Simulation summary

crystal; case; functional; remark; result
free-standing (0001) film of 4 cation layers cut from hexagonal (P-3m1) La2O3; indexed on a 3.9 × 3.9 × 6.1 Å cell, 2×2 cell, with 3 H2O taken up on each face per 53 Å² cell; r2SCAN+rVV10; "not checked against measurements; the film left that phase as it relaxed, and what it became depends on the search; the phase may yet survive in DFT"; "average bond length of 3-fold coordinated surface O 2.33 Å; avg. Bader charge of surface O (CN = 3) -1.34 e; average bond length of 4-fold coordinated surface O 2.47 Å; avg. Bader charge of surface O (CN = 4) -1.36 e; mean d(M–OH) for surface OH bonded to 3 cations 2.65 Å; average Bader charge of surface OH bonded to 3 cations -0.79 e"
freestanding (101)-oriented ZrO2 thin film 8 cation layers thick, cut from the ferroelectric orthorhombic Pca2_1 phase; polar axis c, with 3 H2O taken up on each face and 1 × (H⁺ taken off on the positive face and H⁺ added on the negative face) per 37 Å² cell; r2SCAN+rVV10; not checked against measurements; "mean M–(μ_3-O) bond distance on the face with negative bound charge 2.13 Å; mean QTAIM charge of O coordinated by 3 cations at the negative-polarization surface -1.32 e; mean metal–OH distance for OH bonded to 1 metal atom at the negative polar face 2.22 Å; Bader charge averaged over OH species bonded to 1 cation at the surface with negative bound charge -0.70 e; mean distance from OH to its 2 neighboring cations at the surface with negative polarization charge 2.22 Å; average QTAIM charge of OH with 2 cation neighbors at the surface with negative polarization charge -0.71 e"
free-standing slab model of the anatase (I41/amd) TiO2 (001) surface containing 6 cation layers; 2×2 cell, with 3 × (O replaced by 2 F) on each face per 57 Å² cell; r2SCAN+rVV10; not checked against measurements; "average bond length of 3-fold coordinated surface O 1.96 Å; avg. Bader charge of surface O (CN = 3) -1.18 e"
freestanding (101)-oriented rutile SnO2 (P42/mnm) film 6 cation layers thick; with 1 × (O replaced by 2 F) on each face per 27 Å² cell; r2SCAN+rVV10; not checked against measurements; "average bond length of 3-fold coordinated surface O 2.08 Å; avg. Bader charge of surface O (CN = 3) -1.28 e"